{"compound": "H2SeO2Cl2", "space_group": "P1", "method": "r2SCAN+D4", "V/N [Å3/atom]": 17}
{"compound": "FrAgAt2", "space_group": "I4/mcm", "method": "r2SCAN+rVV10", "magnetic moment [μB per atom]": 0.0}
{"compound": "RbK2NpO4", "space_group": "P4/mmm", "method": "r2SCAN", "V/N [Å3/atom]": 23}
{"compound": "Cs2NaI", "space_group": "R-3m", "method": "HSE06", "density [g/cm^3]": 2.43, "E_hull (compound itself excluded from the hull) [meV atom⁻¹]": 74}
{"compound": "Y3Mn5Fe", "space_group": "P1", "method": "r2SCAN", "density [g/cm^3]": 5.64, "E_hull (compound itself excluded from the hull) [meV atom⁻¹]": 47, "cohesive energy [eV/atom]": 3.71, "density of states at the Fermi level [per eV per atom]": 0.77}
{"compound": "Na7Bi2", "space_group": "Pn-3m", "method": "PBE", "density [g/cm^3]": 3.51, "E_hull (compound itself excluded from the hull) [meV atom⁻¹]": 97, "cohesive energy [eV/atom]": 1.65, "density of states at the Fermi level [per eV per atom]": 0.33}
{"compound": "SiO2", "space_group": "I-43m", "experimental value": "SiO2 (crII): formation enthalpy = -910.7 kJ/mol, or -3.1463 eV/atom (298.15 K)", "method": "r2SCAN", "heat of formation [eV/atom]": -3.0}
{"compound": "KBS2", "space_group": "Immm", "method": "r2SCAN+rVV10", "magnetic moment [μB per atom]": 0.0}